Formula, Symmetry, Case, Method, Remark, a_iso(²⁷Al) [MHz], ²⁷Al anisotropic hyperfine constant b (A∥ = a + 2b) [MHz]
α-Al2O3, R-3c, "C at the Al position complexed with an Al vacancy defect, charge 0, spin 1, about C1 symmetry, nucleus: Al with 6 O at 1.84 to 1.98 Å, 1.87 Å from the atom with the most spin", r²SCAN on HSE06 geometries, the ground state is unsure; the isotropic part lacks core polarization, -11.7, 0.44
wurtzite AlN, -, "C at the N position complexed with H in an interstitial position, charge -1, spin 1/2, about Cs symmetry, nucleus: Al with 3 N at 1.90 to 1.92 Å and 1 C at 1.92 Å, 3.64 Å from the atom with the most spin", DFT-HSE06, this charge is never the stable one; the isotropic part lacks core polarization, 171, 12.1